{"compound": "surface reaction Ti(HI)(NH)I_ads → Ti(NH)I_ads + HI_ads at the N/Ti-terminated (100) surface of TiN", "method": "harmonic transition-state theory on rev-vdW-DF2", "remark": "this method missed its lab check on barriers", "log10 k_fwd (s⁻¹) at 200 °C": 9.9, "log10 k_fwd (s⁻¹) at 300 °C": 10.5, "log10 k_fwd (s⁻¹) at 400 °C": 10.9, "log10 of the site-normalized backward rate constant in s⁻¹ at unit coverages, 300 °C": 12.6}
{"compound": "MoOI3 adsorbed on Mo(321)", "method": "rev-vdW-DF2", "remark": "this method missed its lab check; a pose with a barely broken bond is lower; some starts fell apart, so it may be short-lived", "E_ads (negative if bound) [eV]": -7.51, "ΔE_form (ref. Mo(s), HI(g), H2O(g), H2(g)) [eV]": -8.25}